Computed values

a-SiO2 with a surface OH coverage of 4.1 per nm², reaction O-H* + Ru(EtCp)2 → O-Ru(EtCp)* + EtCpH (Ru(EtCp)2 = bis(ethylcyclopentadienyl)ruthenium) at a full inhibitor layer of trimethoxy(phenyl)silane (bound by SiPh(OMe)3 + H* → SiC8H11O2* + CH4O; 2.1 per nm²), less one molecule per cell,, 1.45 nm² slab cell, gas phase at 10 Pa | transition-state theory on rev-vdW-DF2//r²SCAN+rVV10 (remark: not checked against measurements; one patch of a glass that a learned potential made; the reference layer relaxed to a lower form; the slab has a lower form; with estimated vibrations) | Arrhenius activation energy of the reaction from the adsorbed state (250 °C): 1.79 eV | log10 of the rate constant of the reaction from the adsorbed state in s⁻¹ (250 °C): -4.4 | log10 of the reverse rate constant in s⁻¹ (250 °C): 7.3 | Arrhenius activation energy of desorption of the gaseous product (250 °C): 1.64 eV | log10 of the rate constant of desorption of the gaseous product in s⁻¹ (250 °C): 0.1 | log10 of the forward rate per site in s⁻¹, ignoring the reverse reaction (250 °C): -11.2